Computed values

Co2Ni7 (P-31m)
functional: LDA
net spin moment: 0.84 μ_B/atom

Fe2NiGa (I4/mmm), (100) surface, 5.2 Å film
functional: BEEF-vdW
net spin moment: 1.33 μ_B/atom

HfTiV2O8 (Cmmm)
functional: r²SCAN
net spin moment: 0.17 μ_B/atom

FePt2(001) slab (I4/mmm), 22.6 Å film
functional: HSE12s
net spin moment: 1.31 μ_B/atom